First-principles data

According to HSE06, BaWN3 (C2/m) has a computed band gap of 2.05 eV.
According to HSE06, ScAlN2 (R-3m) (+2% biaxial strain in the (0001) plane) has a computed band gap of 1.57 eV.
According to rev-vdW-DF2, Sr3BN3 (P4/mmm) (constrained to the Ca3BN3 lattice) has a computed band gap of 0.41 eV.
At the GW (G0W0@r2SCAN) level, stannite Ag2ZnSnS4 (under biaxial strain of +1.5% in the (001) plane, other dimensions fixed) shows a computed band gap of 1.31 eV.
At the HSE06 level, ZrTa2N (P4/nmm) shows a computed band gap of 0.00 eV.
According to PBEsol+D3(BJ), Na2CdSTe (Cm) has a computed band gap of 1.27 eV.
According to PBEsol+SOC, LiFeF6 (R-3) (strained +5.4% in shear between [0001] and [11-20]) has a computed band gap of 1.45 eV.
At the PBEsol level, CsCl-type MnRh (+1.6% (110) biaxial strain) shows a computed band gap of 0.00 eV.
At the LDA level, chalcopyrite CdSnSb2 (+2.4% (100) biaxial strain) shows a computed band gap of 0.00 eV.
Experimentally, As2S2Se (amorphous) has an optical gap of 1.79 eV (298 K, photon energy where absorption coefficient is about 8 cm-1, optical transmission). At the r2SCAN+D3(BJ) level, As2S2Se (R-3m) shows a computed band gap of 0.90 eV.
According to HSE06, NaTaAs2 (I-42d) has a computed band gap of 1.23 eV.
According to r2SCAN, Ca2Zn3Al (Cm) has a computed band gap of 0.00 eV.
According to GLLB-SC, InAl3P2As2 (Amm2) ([100] axis strained uniaxially by +1.2%) has a computed band gap of 2.05 eV.
According to M06-SX, Al2PAsO8 (Cmmm) (constrained to the Al2PSbO8 lattice) has a computed band gap of 3.54 eV.
At the HSE06 level, Ta2NbMo3C3 (P3m1) shows a computed band gap of 0.00 eV.
At the HSE06 level, ZrPd2Mg (Fm-3m) shows a computed band gap of 0.00 eV.
At the HSEsol level, TaW2CN2 (Cm) shows a computed band gap of 0.00 eV.
According to DSH, Na2InSbBr6 (R3) has a computed band gap of 3.23 eV.
At the revTPSS level, RbTlSe (R3m) (on the lattice of RbTlS) shows a computed band gap of 1.52 eV.
According to HSE06, Li2ZnBr4 (P-42m) has a computed band gap of 4.98 eV.
At the HSE06 level, Ag3NbS3Se (R3m) (constrained to the Ag3VS3Se lattice) shows a computed band gap of 2.50 eV.
According to DD-PBE0, AsS2 (C2/m) has a computed band gap of 1.47 eV.
Measurements on ZrSe2 (1T, P-3m1) find a band gap of 1.1 eV. According to r2SCAN+rVV10, ZrSe2 (Cmc21) has a computed band gap of 0.75 eV.
According to HSE12s, Mo6CuAl (Pm-3) has a computed band gap of 0.00 eV.